Simulation summary

When the reactant complex of the gas-phase ligand exchange Cu(iPr-amd) + Al(CH3)2Cl → CuCl + Al(iPr-amd)(CH3)2 (singlet; iPr-amd: N,N'-diisopropylacetamidinate) is calculated with PBE0-D3(BJ)//ωB97X-D3(BJ) (remark: not checked against measurements), the enthalpy minus the summed enthalpies of the isolated reactants, all at 298 K is -240.6 kJ mol⁻¹. When a substitutional platinum atom (Pt_C) in cubic diamond (C) (net charge +2 e) is calculated with HSE06 hybrid DFT (remark: from a small supercell, whose images affect the defect strongly), the Pt–C interatomic distance (4 closest C neighbours) is 1.84 Å and the harmonic platinum–carbon stretch constant for the 4 closest carbon atoms is 31.0 eV/Å². We ran r²SCAN-D4//ωB97X-D3(BJ) on the gas-phase dipolar dissociation e⁻ + Fe(CO)3(N2) → Fe(CO)2(N2)⁻ + CO⁺ + e⁻ (remark: not checked against measurements; the double hybrid and the other functionals disagree) and found that its reaction threshold energy from thermochemistry at 0 K is 13.76 eV. We ran HSE06 on r²SCAN+rVV10 geometries on a freestanding Hf0.5Zr0.5O2 membrane with (101) faces and 6 cation layers, derived from the polar oIII polymorph (Pca2_1) (P ∥ c, alternating Hf/Zr planes, 3 H2O(ads) per face and 1 H⁺ moved (P+ face → P− face) per 37 Å²) (remark: not checked against measurements; sensitive to the arrangement of H; the k-mesh can miss a band edge) and found that its ionization potential (IP) on the positive-polarization side is 7.65 eV, its ionization energy of the negative polar surface is 6.25 eV, its depth of the conduction band minimum below the vacuum level of the positive polar face is 2.28 eV, its electron affinity (EA) on the face with negative polarisation charge is 0.88 eV and its calculated VBM–CBM gap (counting any surface states) is 5.4 eV. When Sb on Si's site in 3C-SiC (space group F-43m) (charge +1) is calculated with r2SCAN meta-GGA, the Sb–C interatomic distance (4 closest C neighbours) is 2.06 Å and the harmonic antimony–carbon stretch constant for the 4 closest carbon atoms is 13.4 eV/Å². When Re segregant at the Σ3 (111)[1-10] STGB in bcc Mo (A = 0.69 nm² per solute) is calculated with DFT (PBEsol) (remark: only its sign in r2SCAN was checked against measurements), the change in ideal work of separation per segregant atom, Rice-Wang thermodynamic model, segregant at its most favourable site on either fracture surface (negative if embrittling) is 0.23 eV. We ran HSE06 hybrid DFT on interstitial O in amorphous In-Ga-Zn oxide (In:Ga:Zn = 1:3:2) (at a site where it rests at charge 0 as a peroxide ion, with O bonded to Zn at 2.06 Å, In at 2.16 Å, Zn at 2.17 Å, and O bonded to Zn at 1.94 Å, Zn at 1.99 Å) (remark: a learned potential made the glass; not checked against measurements, and a related check on crystals missed; one site in one model) and found that its (0/-2) CTL above the VBM is 1.49 eV. We ran ωB97X-D3(BJ) on gaseous SeBr2⁻ (doublet, anion of: selenium dibromide) and found that its Hirshfeld charge on Se is -0.16 e, its Hirshfeld (stockholder) charge of each Br atom is -0.42 e, its Se Hirshfeld spin population is 0.70 and its unpaired spin population on each bromine from Hirshfeld analysis is 0.15.